According to RPBE at r²SCAN's lattice, N on O's site in anatase TiO2 in I41/amd (charge -1, C2v symmetry) has an interatomic distance d_N–Ti from the defect N, averaged over 3 adjacent Ti atoms of 1.890 angstrom.